Calculated properties

Crystal	System	Method	Remark	Bulk energy difference ΔE, parent phase minus monoclinic (P21/c) phase [meV per cation]
T-phase (P42/nmc) HfO₂ (001) film with 6 layers of metal ions and vacuum on both sides	orientation given for a 3.6 × 3.6 × 5.2 Å bulk cell, 1 × 2 nitrogen atoms replacing 1 × 3 oxygen atoms per 25 Å² cell on each face	r2SCAN+rVV10	not checked against measurements	127.8
a free-standing (112) film of 7 cation layers cut from tetragonal (P42/nmc) Hf0.5Zr0.5O2	indexed on a 3.6 × 3.6 × 5.2 Å cell, Hf and Zr in alternate planes, bare	r2SCAN on r2SCAN+rVV10 geometries	not checked against measurements	114.1
a free-standing (001) film of 2 cation layers cut from tetragonal (P42/nmc) ZrO2	indexed on a 3.6 × 3.6 × 5.2 Å cell, with 2 × (O replaced by 2 F) on each face per 26 Å² cell	PBEsol on r2SCAN+rVV10 geometries	not checked against measurements	78.7